Simulation summary

Formula, Symmetry, Theory, Cell volume per atom [Å^3/atom]
zinc antimonide (ZnSb₂), I4₁22, r2SCAN+rVV10, 27.3